Simulation summary

HSE06+D3 gives an isolated sheet of TiS2 in P63mc (1L) a cleavage energy of 0.28 J/m2.
r2SCAN gives S substituting for Cl (site 3 of 3) in a sheet of VNICl3 (5.56% S) a net spin moment of the cell of 1 μB and a largest spin moment on one atom of 0.426 μB.
r2SCAN+rVV10 predicts that MgNi2In in P63/mmc has an energy of formation of -0.14 eV/atom.
WC gives a manganese-on-scandium substitution (Mn_Sc) in Zn4NiSc in Pmma (substitution level 1/4) (remark: doubtful: it includes the strain energy of another functional's geometry) a substitution energy of 2.38 eV.
r2SCANh gives a rhenium-on-yttrium substitution (Re_Y) in VYO4 in I41/amd (substitution level 1/8) a calculated gap between filled and empty levels of 1.779 eV, a net spin moment of the cell of 4 μB and a largest spin moment on one atom of 1.679 μB.
MACE-MPA-0 (machine-learned potential) predicts that Ni3Pd3Fe2Mn in R32 has an energy of formation of 0.01 eV/atom.
r2SCAN gives a film, in (101) orientation, of Hf3Si2 (roughly 8 Å in thickness, outermost Hf sites occupied by Zr) a work function of 3.63 eV.
r2SCAN+D3(BJ) predicts that a sheet of InGaSSe2 in R3m (2 layers) has a cleavage energy of 0.41 J/m2.
OFR2 gives a cadmium-on-yttrium substitution (Cd_Y) in M'-type TaYO4 (substitution level 1/4) (remark: doubtful: it includes the strain energy of another functional's geometry) a substitution energy of 8.88 eV.
r2SCAN+D3(BJ) predicts that the (010) surface of Ge3Si in Pmm2 (19.5 Å film, hydrogen-capped) has an electron affinity of 3.70 eV.
HSE06 gives a neutral gallium antisite on the antimony site (Ga_Sb) (site 4 of 7) in Al2Ga2In3Sb7 in Cm (simulation box of 42 atoms) a calculated gap between filled and empty levels of 0.000 eV.
PET-MAD-S 1.6 (machine-learned potential) gives FrNa2Li2CuP2 in C2/m an energy of formation of -0.47 eV/atom.
r2SCAN+SOC predicts that a neutral barium self-interstitial (Ba_i) in GaPd2Ba in Pmmn (pure-element reservoirs, 32-atom supercell) (remark: doubtful: it includes the strain energy of another functional's geometry) has a defect formation energy of 1.80 eV.
HISS gives CuBa2Ge2O7 in P-421m a net moment of 0.08 μB/atom.
r2SCAN+SOC predicts that a neutral Mg vacancy in MgAuCu2 in P4/mmm (32-atom cell, from the pure elements) (remark: doubtful: it includes the strain energy of another functional's geometry) has a defect formation energy of 1.63 eV.
HSE06 predicts that Hf3TiSe8 in P1 has an energy of formation of -1.25 eV/atom.
HISS+SOC predicts that NbTa3TiC4 in Cm has a density of states within about 0.4 eV of the Fermi level of 0.257 states/eV per atom.
PBEsol gives a neutral gallium-site vacancy (V_Ga) in SnGa2In9 in Pmmm (pure-element reservoirs, 24-atom supercell) a defect formation energy of 0.17 eV.
LDA gives the (110) GaAgMgCa surface in F-43m (9.8 Å thick layer) a work function of 3.27 eV.
PET-OMat-S (machine-learned potential) gives Ir substituting for Te (6-fold site) in Te4O9 in R-3 (1 in 16) (remark: doubtful: it includes the strain energy of another functional's geometry) a substitution energy of 2.08 eV.
PET-MAD-S 1.6 (machine-learned potential) predicts that ordered ScSe0.8S0.2 in I4/m has an elastic constant C44 of 30.44 GPa, a Poisson's ratio (Hill average) of 0.277, a longitudinal speed of sound in a polycrystal of 5.587 km/s, a transverse speed of sound in a polycrystal of 3.101 km/s and an elastic Debye temperature of 380.5 K.
MACE-MPA-0 (machine-learned potential) predicts that Sn3InAl4Cu4Sc4 in Immm has a bulk modulus of 82 GPa.
r2SCAN+rVV10 gives a neutral sulfur antisite on the tellurium site (S_Te) (site 2 of 2) in Mo3WS4Te4 in P-6m2 (simulation box of 48 atoms) a mean outward shift of the defect site's first shell of neighbours of -0.055 Å and a largest shift of a host atom of 0.056 Å.
HSE06 predicts that a neutral Pt vacancy (9-fold site) in Ca3Pt4Si2 in C2/m (27-atom cell, from the pure elements) (remark: doubtful: it includes the strain energy of another functional's geometry) has a defect formation energy of 1.82 eV.
r2SCAN predicts that AgPdS4 in P2/c has an energy of formation of -0.16 eV/atom.
N12-SX gives Fe2LaPN in Cmcm a calculated band gap of 0.00 eV.
r2SCAN predicts that a film, in (100) orientation, of VNa2KO4 (with a thickness of about 14 Å, orientation given in the ordered crystal's own axes) has an ionization energy of 6.43 eV.
MS-B86bl predicts that a silver-on-palladium substitution (Ag_Pd) in PdSr3Ba in Pm-3m (dopant: Ag, 12.5%) has a density of states within about 0.4 eV of the Fermi level of 0.864 states/eV per atom.
r2SCAN predicts that a vanadium-on-hafnium substitution in ZnPtHf in P-62m (dopant: V, 16.7%) (remark: doubtful) has a density of states within about 0.4 eV of the Fermi level of 0.533 states/eV per atom, a net spin moment of the cell of 2.3 μB and a largest spin moment on one atom of 2.190 μB.
HSE06 predicts that a neutral H interstitial in YSc3In2N6 in P-3m1 (36-atom cell) has a calculated widest gap near the Fermi level of 1.751 eV and a calculated gap between filled and empty levels of 0.000 eV.
r2SCAN+rVV10 predicts that a neutral Cd vacancy in Rb2Cd2OSe2 in C2/m (28-atom cell) (remark: doubtful: the moment doesn't fit the electron count, so bands are partly filled on this k-mesh) has a net spin moment of the cell of 1.326 μB and a largest spin moment on one atom of 0.780 μB.
PBEsol predicts that a (10-11) film of Mg8Ag6Sn (about 13 Å thick (on the ordered crystal's own axes), with Zn for the outermost Ag) has a density of states within about 0.2 eV of the Fermi level of 0.421 states/eV per atom.